Computed values

[GGA-PBEsol] Li2FeO4 (Cmcm) (remark: not the ground state): net magnetic moment μ = 0.29 Bohr magnetons per atom